Computed values

Compound, Theory, Remark, Result
Mg0.5Si0.5O1.369N0.087 glass, r²SCAN, a learned potential made the glass, E_form -2.795 eV/atom
62HfO2–20ZrO2–18SiO2 glass (mol%), r²SCAN+rVV10, a learned potential made the glass, mass density ρ_m 7.344 g/cm³; Young's modulus of elasticity 120 GPa; cation coordination number (mean) 5.94; average bond length 2.053 angstrom; E_form -3.57 eV/atom
33.3La2O3–66.7SrO glass (mol%), r²SCAN, a learned potential made the glass, ε_s 18.5
49.3In2O3–34.3SnO2–16.4ZrO2 glass (mol%), r²SCAN with HSE06's shift, a learned potential made the glass, RI at 633 nm 2.116
61.3SnO2–22.7Al2O3–16ZnO glass (mol%), r²SCAN+rVV10, a learned potential made the glass, mass density ρ_m 5.480 g/cm³; Young's modulus of elasticity 141 GPa; cation coordination number (mean) 5.27; average bond length 1.976 angstrom; E_form -2.23 eV/atom
53.2SiO2–40.4BaO–6.4Ta2O5 glass (mol%), r²SCAN+rVV10, a learned potential made the glass, mass density ρ_m 4.473 g/cm³; Young's modulus of elasticity 60.4 GPa; cation coordination number (mean) 5.62; average bond length 2.285 angstrom; E_form -3.16 eV/atom
Si0.85Al0.15O0.733N0.794 glass, r²SCAN, a learned potential made the glass, ε_s 7.35
amorphous Al52La36Zr12 oxide, r²SCAN, a learned potential made the glass, ε_s 16.0